Computed values

Be3Hg3SeTe5 (P3m1), uniaxial strain ε = +2% along [0001] by MS-B86bl => volume 28.1 Å³ per atom
NbCo2 (P6_3/mmc), biaxially strained by +0.8% in the (0001) plane by HSE06 hybrid DFT => calculated band gap 0.00 eV [observed: unstrained NbCo2 (MgCu2 type, Fd-3m): band gap = 0 eV (a metal, no gap)]
Pb4SSe2Te (C2/m), -0.75% biaxial strain in the (001) plane by r2SCAN meta-GGA => mean electron mass 0.16 electron masses
CoAl5 (P4/mmm) by EAM (force field) => volume 15.7 Å³ per atom